r²SCAN+rVV10 predicts that an unsupported 8-cation-layer (011) slab cleaved from ferroelectric o-ZrO2 (Pca21) (polar direction c, surface excess of 3 O per 38 Å² on each side, as peroxo species) (remark: not checked against measurements; includes the effect of the field from its faces' net charge; rough, as the bare film leaves this phase) has an energy to add oxygen from O2 to the adsorbate-free film as peroxide, per added atom (negative if downhill) of 0.643 eV.

one-shot HSE06 on r²SCAN+rVV10 orbitals and geometries predicts that an unsupported 8-cation-layer (011) slab cleaved from ferroelectric o-HfO2 (Pca21) (P ∥ c, 1×2 cell, 1 O²⁻ moved (P− face → P+ face) per 74 Å²) (remark: not checked against measurements; rough, as the bare film leaves this phase) has a reaction energy per pair of charges placed on the surfaces, relative to the clean slab (negative if favourable) of 2.495 eV.

PBEsol on r²SCAN+rVV10 geometries gives a slab model of the tetragonal Hf0.5Zr0.5O2 (112) surface (P42/nmc, free-standing, 8 cation layers) (indices in the a, b, c = 3.6, 3.6, 5.2 Å setting, Hf/Zr alternating plane by plane, after adsorption of 4 H2O per side per 37 Å² cell) (remark: the same calculation in r2SCAN+rVV10 missed its lab check; it may have no barrier to the lower form; rough, as the bare film leaves this phase; only metastable) an energy of adsorption on the initially bare film, per H2O (negative when energetically favoured) of -1.190 eV.